DFT results

1. Rh₂B (Pnma, No. 62): r²SCAN resistivity at 300 K (a) 57 μΩ cm, resistivity at 300 K (b) 57 μΩ cm, resistivity at 300 K (c) 80 μΩ cm
2. CrBaAsO₆ (P312, No. 149), 600 K: r2SCAN+U frequency below which heat is carried (50%) 59 cm-1, frequency below which heat is carried (90%) 227 cm-1
3. B2 VRu (Pm-3m): r²SCAN strongest Raman line efficiency 0 ×10⁻⁹ per cm per sr, total Raman efficiency 0 ×10⁻⁹ per cm per sr
4. Mn₃Sr₄O₁₀ (Cmce, No. 64): r2SCAN+U and HSE06 electronic permittivity 4.54, ionic permittivity 15.8, refractive index 2.13, birefringence 0.146, reflectance below the gap 0.130, electronic polarisability 27.6 Å³ per formula unit
5. YAgZnF6 (P-31c), electrons: HSE06+SOC Seebeck coefficient at 600 K (doping 1e+18 per cm³) -505 μV/K, Seebeck coefficient at 600 K (doping 1e+19 per cm³) -309 μV/K, Seebeck coefficient at 600 K (doping 1e+20 per cm³) -134 μV/K
6. Cu2GaF6 (Pnnm): r²SCAN mean phonon frequency (Cu) 155 cm-1, mean phonon frequency (Ga) 247 cm-1, mean phonon frequency (F) 283 cm-1
7. beta-Na2S2 (P63/mmc), electrons: HSE06+SOC Seebeck coefficient at 900 K (doping 1e+18 per cm³) -569 μV/K, Seebeck coefficient at 900 K (doping 1e+19 per cm³) -372 μV/K, Seebeck coefficient at 900 K (doping 1e+20 per cm³) -189 μV/K, Seebeck coefficient at 900 K (doping 1e+21 per cm³) -75 μV/K
8. monoclinic bismuth chromite: HSE electronic permittivity 6.07, refractive index 2.46, birefringence 0.067, reflectance below the gap 0.179, electronic polarisability 8.93 Å³ per formula unit